1. RaHfO3 [Pm-3m]: r2SCAN K$_{0}$ 168 GPa
2. Pb3 Sn1 Te4 [P4/mmm, #123]: r2SCAN K$_{0}$ 42 GPa
3. As3 Ta4 Te1 [P$\bar{6}$m2, #187]: r2SCAN K$_{0}$ 170 GPa
4. Ni3 S8 Zr4 [Cm, #8]: r2SCAN K$_{0}$ 97 GPa
5. Ca1 Li2 O7 Ta2 [I4/mmm, #139]: r2SCAN K$_{0}$ 122 GPa
6. H1 La1 Ru1 Si1 [P4/nmm, #129]: r2SCAN K$_{0}$ 90 GPa
7. Ba1 F5 Li3 [R3m, #160]: r2SCAN K$_{0}$ 62 GPa
8. As7 K4 Li3 O42 Te7 [P3, #143]: r²SCAN+rVV10 K$_{0}$ 55 GPa